Simulation summary

Formula; Space group; Case; experiment; Method; Remark; Formation energy [eV atom⁻¹]
GaIn3PAs3; R3m; -; -; PET-OMat-S (machine-learned potential); -; -0.22
Hf2RuNb2N5; R3m; -; -; PBE; doubtful: it includes the strain energy of another functional's geometry; -0.97
Ni3Co3Sb2; P4mm; -; -; SCAN; doubtful: it includes the strain energy of another functional's geometry; 0.04
SnTiSr2O6; I4/m; -; -; SevenNet-l3i5 (machine-learned potential); -; -2.68
Lu6AuHg; Pm-3; -; -; PET-MAD-S 1.6 (machine-learned potential); -; -0.24
Ta4C3; R3m; -; -; PBEsol; -; -0.63
ZnRuFe2; Fm-3m; -; -; PBEsol; -; 0.20
Ru5Re3; Pmm2; -; -; MACE-MPA-0 (machine-learned potential); -; -0.04
Fe2K2Rb4O5; C2/m; -; -; PBE+U; -; -1.47
Cd2RbAsSe; I-4m2; -; -; r2SCAN; -; -0.57
VTa2Si6; C222; -; -; r2SCAN+rVV10; doubtful: it includes the strain energy of another functional's geometry; -0.46
HfWS4; P-6m2; -; -; rev-vdW-DF2; doubtful: it includes the strain energy of another functional's geometry; -1.16
PtNbSe4; P2/m; -; -; r2SCAN+D3(BJ); -; -0.56
ZnCd7Se8; P3m1; -; -; LAK; doubtful: it includes the strain energy of another functional's geometry; -0.82
Ga8Te2Se3S3; P3m1; -; -; MACE-MPA-0+D3(BJ) (machine-learned potential); -; -0.54
Al2RhRu; Fm-3m; -; -; r2SCAN; -; -1.01
WZrSi4; Amm2; -; -; PBE; -; -0.25
MoLaMgTlO6; F-43m; -; -; LDA; doubtful: it includes the strain energy of another functional's geometry; -2.58
AlScN2; P3m1; -; -; MACE-MPA-0 (machine-learned potential); -; -1.50
germanium(II) fluoride; P2_12_12_1; -; formation enthalpy -157.35 kcal/mol (298 K); PBE; doubtful: it includes the strain energy of another functional's geometry; -2.08
aluminium nitride; P-6m2; -; AlN (hexagonal, P63mc): formation enthalpy -318 kJ/mol (298 K); PET-MAD-S 1.6 (machine-learned potential); -; -0.89
SnSi3Ge4; Cm; Cm order with 46% unlike pairs; -; MACE-MPA-0 (machine-learned potential); -; 0.06
MoWSSe3; P3m1; -; -; SCAN; doubtful: it includes the strain energy of another functional's geometry; -0.65
PbPd3S4; Pmmm; -; -; LDA; -; -0.36
Al2Ga2Pr; I4/mmm; -; -; SevenNet-0 (machine-learned potential); -; -0.46
Ti2Ta3C5; I4/mmm; -; -; LAK; doubtful: it includes the strain energy of another functional's geometry; -0.81
CrNbO4; Cmmm; spins ferromagnetic; -; PBE; -; -2.33
VNbWSi6; P2; -; -; LDA; doubtful: it includes the strain energy of another functional's geometry; -0.51
KAuBr2; P-3m1; -; -; PBE; -; -0.80
In8Se7S; P3m1; -; -; LDA; -; -0.51
GaMg3N; Pm-3m; -; -; r2SCAN; -; -0.48
Nb2Cr2CN; P4mm; -; -; PBE; doubtful: it includes the strain energy of another functional's geometry; -0.55